Calculated properties

[PET-OMat-S (machine-learned potential)] CuIr2Sc3 (100) in Cmmm, slab thickness = 6.8 Å: surface energy = 1.39 J/m²
[r²SCAN] BaZnSe2 in P42/m, (101) surface, 8.5 Å film: surface energy = 0.32 J/m²